Computed values

Q: What does PET-OMat-S (machine-learned potential) give for dinickel germanide in P4/nmm?
A: The V/N is 12 Å³/atom.

Q: What does HSE06 give for TaNbAs2 in Imm2?
A: The formation energy is -0.8 eV/atom.